Computed values

According to DFT (r2SCAN), MgTi2Sn (P4/mmm) has an elastic Debye temperature θ_D of 412.7 K.